Compound & Space group & Theory & Result \\
\hline
orthorhombic LuMo$_{2}$O$_{6}$ (lutetium molybdenum oxide) & Pna2$_{1}$ & r²SCAN+U & mass per unit volume 7.25 g/cm³; E$_{hull}$ (compound itself excluded from the hull) 56 meV/atom \\
orthorhombic As$_{2}$Ge$_{2}$Se & Cmc2$_{1}$ & r²SCAN+rVV10 & mass per unit volume 5.13 g/cm³; E$_{hull}$ (compound itself excluded from the hull) 61 meV/atom; cohesive energy E$_{c}$ 3.47 eV atom⁻¹ \\
tetragonal Ti$_{3}$Ru$_{5}$B$_{2}$ (titanium ruthenium boride) & P4/mbm & r2SCAN & bulk modulus K 259 GPa \\
monoclinic Ag$_{2}$HgSSe$_{3}$Si & Cm & a thermal average over PBEsol's bands (fitted to HSE06's, with spin-orbit coupling) & conductivity effective mass of holes from the HSE06 band structure 0.816 m_e \\
trigonal intermetallic Pt$_{3}$Ga$_{2}$Al$_{4}$ & P$\bar{3}$m1 & r2SCAN & minimum principal-axis plasma energy ħω_p,min 7.61 eV; second-largest principal plasma energy ħω_p as a fraction of the largest 1; flat-surface absorptance averaged over the solar spectrum 19 %; daylight transmittance at a film thickness of 10 nm 53 %; plasmonic FOM (−Re ε/Im ε) at 532 nm 2.93; optical reflectance for 532 nm light 82 % \\
MgCo2O4 & P2/m & r2SCAN & bulk modulus K 177 GPa \\
orthorhombic Ni$_{2}$PtO$_{4}$ (nickel platinum oxide) & Cmmm & r²SCAN+U & mass per unit volume 8.20 g/cm³; E$_{hull}$ (compound itself excluded from the hull) 28 meV/atom \\
orthorhombic AsPSiZn & I2$_{1}$2$_{1}$2$_{1}$ & r2SCAN & r2SCAN Boltzmann-transport lattice thermal conductivity κ$_{l}$ along the best-conducting direction at 300 K 20.62 W/m-K \\